DFT (PBE) predicts that an Al-for-Si substitution (Al_Si) (site 1 of 5) in Si₅GeN₈ (Pm) (on 1 of 10 sublattice sites) has a substitution energy of 1.3 eV.

DFT (PBEsol) gives a Bi-for-Ge substitution (Bi_Ge) in Sn₂GeSTe₂ (P3m1) (on 1 of 4 sublattice sites) (remark: doubtful: it includes the strain energy of another functional's geometry) a substitution energy of 0.4 eV.

DFT (r2SCAN) gives Sb substituting for Si (6-fold site) in NbReSi (P31m) (1 in 9) a substitution energy of 2.9 eV.

PBE+D3(BJ) predicts that Sb substituting for Mo (site 2 of 2) in ZrNbMo2S8 (P3m1) (1 in 6) has a substitution energy of 3.9 eV.

DFT (PBEsol) predicts that a S-for-Cl substitution (S_Cl) in Rb₂SbCl₆ (Fm3̄m) (on 1 of 24 sublattice sites) has a substitution energy of 1.7 eV.

DFT (LDA) predicts that a B-for-Si substitution (B_Si) (site 2 of 2) in GeSi₃O₈ (Cmmm) (on 1 of 6 sublattice sites) (remark: doubtful: it includes the strain energy of another functional's geometry) has a substitution energy of 5.1 eV.

DFT (PBE) gives an In-for-Zn substitution (In_Zn) (site 1 of 2) in MgZnO₂ (Ama2) (on 1 of 8 sublattice sites) a substitution energy of 1.1 eV.

DFT (PBE) predicts that a Sn-for-Pb substitution (Sn_Pb) in PdPb₂ (I4/mcm) (on 1 of 16 sublattice sites) has a substitution energy of -0.2 eV.

MACE-MPA-0 (machine-learned potential) gives a Sn-for-In substitution (Sn_In) (3-fold site) in In₂NAs (R3m) (on 1 of 14 sublattice sites) a substitution energy of 0.6 eV.

DFT (PBE) gives substitutional Al (Al_Si) in diamond cubic Si (on 1 of 54 sublattice sites) (remark: doubtful) a substitution energy of 0.9 eV.

DFT (PBEsol) predicts that Cl substituting for O (site 2 of 2) in Ni3TeO6 (R3) (1 in 24) (remark: not the ground state) has a substitution energy of 2.4 eV.

PET-OMat-S (machine-learned potential) predicts that Cd substituting for Mn (12-fold site) in Mg2Mn2N (Cmmm) (1 in 12) has a substitution energy of -1.1 eV.

PBE+D3(BJ) gives Cl substituting for Se in Re2S3Se (Pm) (1 in 4) a substitution energy of 0.6 eV.

DFT (LDA) gives a Hf-for-vanadium substitution (Hf_V) (3-fold site) in V₅B₂Si (Fmmm) (on 1 of 20 sublattice sites) (remark: doubtful: it includes the strain energy of another functional's geometry) a substitution energy of 0.9 eV.

PET-OMAD-S (machine-learned potential) predicts that a Cd-for-Ga substitution (Cd_Ga) (next to 4 Ga and 8 Ta) in Ta₂Ga₃ (P4/m) (on 1 of 18 sublattice sites) has a substitution energy of 0.7 eV.

PET-OMat-S (machine-learned potential) gives a W-for-Ta substitution (W_Ta) in Ti₂TaAl₅ (P4/mmm) (on 1 of 4 sublattice sites) a substitution energy of 0.6 eV.